Simulation summary

DFT-r2SCAN gives In2SnS4 (Cmcm) a volume of 22.3 Å³/atom. DFT-PBEsol gives TlFe7N2 (P4/mmm) a volume of 10.8 Å³/atom. DFT-PBEsol gives ScCuBe2Te4 (C2) a volume of 25.6 Å³/atom. DFT-PBEsol predicts that Ba3Bi2N7 (I4/mmm) has a volume of 17.6 Å³/atom.